r2SCAN+rVV10 shifted to the HSE06 gap run on CsRb₃Ag₂Sb₂ in No. 6 finished: refractive index at 589 nm at 36° to the c axis = 2.82, nb(589 nm) = 3.43, refractive index for 589 nm light polarised at an angle of 52° to the a-axis = 3.57
r2SCAN shifted to the HSE06 gap run on Rb2K3InPb8 in R-3m finished: ordinary-ray index of refraction at a wavelength of 589 nm = 1.91, refractive index along the c axis at 589 nm = 3.30
r2SCAN shifted to the HSE06 gap run on LaTm₃S₆ in No. 11 finished: refractive index for 589 nm light polarised at an angle of 5° to the a-axis = 2.63, nb(589 nm) = 2.65, refractive index n for 589 nm light polarised almost normal to the a–b plane = 2.66
r2SCAN shifted to the HSE06 gap run on Ba2ScGaO5 in Imma finished: n (E ∥ a, λ = 589 nm) = 1.96, nb(589 nm) = 1.96, refractive index along the c axis at 589 nm = 1.98
r2SCAN+rVV10 shifted to the HSE06 gap run on lithium guanidinate in No. 14 finished: refractive index for 589 nm light polarised at an angle of 16° to the a-axis = 1.67, nb(589 nm) = 1.70, refractive index at 589 nm at 29° to the c axis = 1.79
r2SCAN shifted to the HSE06 gap run on Ba4Pd3ThO12 in R-3m finished: ordinary-ray index of refraction at a wavelength of 589 nm = 2.36, refractive index along the c axis at 589 nm = 2.52
r2SCAN shifted to the HSE06 gap run on Cs2AgPtO4 in Amm2 finished: n (E ∥ a, λ = 589 nm) = 5.13, nb(589 nm) = 1.71, refractive index along the c axis at 589 nm = 2.59
r2SCAN+U shifted to the HSE06 gap run on Mn₆O₁₁F in No. 1 finished: refractive index for 589 nm light polarised at an angle of 35° to the a-axis = 3.29, refractive index for 589 nm light polarised at an angle of 40° to the b-axis = 3.11, refractive index at 589 nm at 22° to the c axis = 3.79